Calculated properties

Task: estimate the PBE result for Sc₂In₄AlGaN₈ (space group Amm2, no. 38) (remark: doubtful: the cell and its end members may not have kept one structure).
Answer: ΔH_mix relative to ScIn₂GaN₄ (Cmmm) and ScIn₂AlN₄ (Cmmm) -4.683 meV per atom